Simulation summary

## Si2N2O, Si primary knock-on atom (PKA), in sinoite (c < b < a), an atom bonded to 3 N and 1 O in a 200-atom cell at 0 K, recoiling along [-0.25 0.69 1], 46° off-bond, 0.5 Å from the O atom 3.3 Å ahead
r²SCAN molecular dynamics results
remark: this method missed its lab check in oxides
threshold displacement energy (for any lasting damage): 44.8 eV
threshold displacement energy (for a Frenkel pair, not necessarily of the struck atom): 44.8 eV